At the r2SCAN meta-GGA level, Y on Si's site in β-Si3N4 (space group P63/m) (charge -1) shows an on-site IFC of Y (softest axis) of 20.8 eV/Å², a middle eigenvalue of the on-site force-constant matrix of Y of 25.0 eV/Å² and an Y self-force constant along the stiffest principal axis of 31.3 eV/Å².
At the r²SCAN+rVV10 level, a free-standing ZrO2 slab (parent phase: polar orthorhombic Pca21, orientation: (100), cation layers: 6) (c-axis polarization, 1 NH3 added to each side of the slab, in-plane cell area 26 Å²) (remark: not checked against measurements) shows an average bond length of surface OH bridging 2 metal atoms of 2.16 Å and an avg. OH Bader charge (at the surface, bound to 2 cations) of -0.71 e.
According to ωB97M-V/C-PCM//B3LYP-D4, the Zn(OH)(H2O)2-OSn(OH)3 + OH⁻ reaction in water (Zn-O cleavage, cluster model of In, Ga, Zn or Sn oxide, e.g. IGZO, ITO) (1 M etchant, +3 explicit H2O, hydrolytic cleavage) (remark: this method missed its lab check; the change with temperature is unreliable; the metal has fewer neighbors than in many solids, so may react far more easily than its film; the metal may hold too few waters; ωB97M-V's barriers on metals are below measured ones; forms with a further bridge, which can be much lower, were left out) has a decadic logarithm of the Eyring–Polanyi rate per bond in s⁻¹ at 80 °C with etchant at 1 mol dm⁻³ of 4.3.
At the PBEsol ΔSCF on r²SCAN+rVV10 geometries level, a C atom (bonded to 3 H and P; one of 3 alike) of gaseous trimethyl(trimethylphosphine)gold (AuMe3(PMe3)) (free molecule) (remark: its lab check passed, but lacked some of these elements) shows a C 1s binding energy (referenced to the vacuum level, calibrated to one measured line) of 290.82 eV and a ΔBE(C 1s) vs. gas-phase CH4 (reference C bonded to 4 H) of -0.02 eV.
At the HISS level, interstitial F in amorphous InGaZnO4 (at a site where it rests at charge -1 as a fluoride ion, with F bonded to Ga at 1.92 Å, Zn at 2.12 Å, Fermi level at the conduction band minimum, against ½F2) (remark: a learned potential made the glass; not checked against measurements; one site in one model) shows an E_form, charge state -1 of -3.78 eV.
According to r²SCAN ΔSCF, a bismuth substitutional neighboring interstitial carbon in diamond cubic Si (space group Fd-3m, cubic) (charge +1, atom: Bi with 4 Si at 2.64 to 2.76 Å, part of the defect) (remark: such values missed their lab check, which had only other elements; one k-point can split like atoms by about 0.3 eV; the frozen core may make Bi's shifts too large) has a Bi 4f core-level shift with respect to Bi_Si in the +1 charge state of -0.08 eV, an initial-state contribution to the Bi 4f core-level shift relative to substitutional Bi on the Si site in charge state +1 of -0.03 eV and a final-state component of the Bi 4f CLS (vs. Bi_Si with q = +1) of -0.05 eV.
According to LAK on r²SCAN geometries, an O atom (bonded to 3 Ga at 1.85 to 2.00 Å) (the higher in coupling of 2 such) in amorphous Ga2O3 (defect-free, quenched sample 3) (remark: such values missed their lab check; a learned potential made the glass) has a NQCC C_Q for ¹⁷O of 5.68 MHz.
At the ωB97M-V//ωB97X-D3(BJ) level, gaseous YCp3 (name: tris(cyclopentadienyl)yttrium) (remark: not checked against measurements; more diffuse functions might bind the anion more) shows an adiabatic EA of 0.25 eV and a vertical detachment energy of the anion of 0.18 eV.
According to ωB97M-V//ωB97X-D3(BJ), the gas-phase dissociation Te(OH)(OMe)⁺ → Te(OH)⁺ + OCH3 (remark: not checked against measurements) has a 0 K dissociation energy of 2.76 eV.
According to PBE0-D3(BJ)//ωB97X-D3(BJ), the gas-phase dissociative electron attachment e⁻ + CF3C≡CF → CF3CC + F⁻ (parent molecule: tetrafluoropropyne) (remark: not checked against measurements) has an E_th (thermochemical, 0 K) of 2.51 eV.
According to ωB97X-D3(BJ), the precursor complex for gas-phase conversion of SiCl(CH3)3 and Si(O)(OSiH3)3 into SiCl(CH2)(CH3)2 and Si(OH)(OSiH3)3 (doublet; second reactant: a molecular model of a non-bridging oxygen, which is an Si-O radical; surface modeled: silica) has a r(C–H) of the scissile bond of 1.10 Å, a C-H Mayer bond order (bond broken by the reaction) of 0.92, an O-H internuclear distance for the bond formed in going from reactants to products of 2.63 Å and a bond order (Mayer) of the O–H bond formed on going from reactants to products of 0.00.
At the transition-state theory on optB88-vdW//r²SCAN+rVV10 level, MoCl5 adsorbed on a full inhibitor layer of N,N-dimethylaniline (bound by PhNMe2 → C8H10N* + ½ H2; 2.0 per nm²) on bare Mo(110) slab (lateral cell area 1.54 nm², under 10 Pa of gas) (remark: not checked against measurements; with estimated vibrations) shows a log10 of the equilibrium fractional coverage by the intact molecule at 400 °C, ignoring reactions of 0.0.